Simulation summary

SnGe$_{6}$Si (space group I$\bar{4}$), +3% (001) biaxial strain | GFN1-xTB (tight binding) | mean atomic volume 25.4 Å3/atom
Cd$_{3}$HgZn$_{2}$Te$_{6}$ (cadmium mercury zinc telluride) (space group P3m1), under 1 GPa | PET-OMat-S (machine-learned potential) | lowest zone-center optical phonon frequency (negative if imaginary) 16.65 cm⁻¹
Rb$_{2}$LiIrBr$_{6}$ (rubidium lithium iridium bromide) (space group P$\bar{3}$m1), +1.2% (11$\bar{2}$0) biaxial strain | DFT (PBEsol) (remark: without LO-TO splitting) | highest-frequency Γ mode without LO–TO splitting 266 cm⁻¹
Ag$_{2}$ZnSiS$_{4}$ (space group Pc), +3% (010) biaxial strain, out-of-plane dimension fixed | r2SCAN meta-GGA | lowest zone-center optical phonon frequency (negative if imaginary) 25.45 cm⁻¹ | average ε$_{∞}$ 5.680 | isotropically averaged refractive index n(λ → ∞) 2.383
Ta$_{2}$ZrAsP$_{2}$ (space group Amm2) | DFT (PBEsol) | ΔE$_{f}$ -0.95 eV atom⁻¹
Li4NI (space group P4/nmm) | DD-r2SCANH | calculated VBM–CBM gap 2.03 eV
CsKLi$_{2}$Se$_{2}$ (cesium potassium lithium selenide) (space group P4mm) | DFT-LDA | m$_{e}$* 0.27 m_e
rhombohedral ordered ZrS0.5Se0.5Te (space group R3m) | HSE06 hybrid DFT | calculated VBM–CBM gap 0.85 eV
zinc selenide (space group R3m), +2% (0001) biaxial strain | LC-ωPBE | calculated E$_{g}$ (direct) 6.958 eV | energy relative to the unstrained structure 8.177 meV/atom | mean in-plane stress (negative in compression) 2.905 GPa; vs experimental value: unstrained ZnSe (F-43m): band gap = 2.67 eV (300 K, direct)
GaAl$_{2}$P$_{2}$N (space group Imm2) | r2SCAN meta-GGA (remark: without LO-TO splitting) | highest-frequency Γ mode without LO–TO splitting 543 cm⁻¹
intermetallic LaAlSn (space group P$\bar{6}$m2) | PET-OMat-S (machine-learned potential) | lowest zone-center optical phonon frequency (negative if imaginary) -36.18 cm⁻¹
CaAg$_{3}$Si$_{2}$ (calcium silver silicide) (space group P6/mmm) | DFT (PBEsol) | lowest zone-center optical phonon frequency (negative if imaginary) 53.85 cm⁻¹